crystal & system & method & remark & ¹⁷O quadrupole coupling C_Q (eQV_zz/h) [MHz] \\
\hline
low-density non-crystalline InGaZnO4 (mass density 5.24 g/cm³) & O atom (bonded to 2 In and 2 Ga; 2.98 Å from the defect) at an O vacancy holding two H (charge 0; as two H on metals; the missing O was bonded to 2 Ga and 1 Zn; nearest metals Ga at 1.9 Å, Zn at 2.1 Å, Ga at 2.2 Å, In at 3.4 Å and Ga at 3.7 Å) & LAK on r²SCAN geometries & such values missed their lab check; a learned potential made the glass & -3.20 \\